First-principles data

Formula  Symmetry  Functional  Result
Cd4 Cs2 K1 Rb1 Sb4  C2/m, No. 12  DFT (PBEsol)  average distance from K to its 12 nearest neighbors 3.815 Å; average distance from Rb to its 12 nearest neighbors 3.823 Å
Cs1 F5 K1 Mo1 O1  Imm2, No. 44  HSE06 hybrid DFT  average distance from K to its 12 nearest neighbors 3.254 Å